Computed values

Ca2Cu2Sn in Cmmm | PET-OMat-S (machine-learned potential) (remark: doubtful: it relaxed to a cell whose proportions differ from the given one's by over 8%) | bulk modulus: 47 GPa
K2AgOI in P4/mmm | GGA-PBEsol | bulk modulus: 30 GPa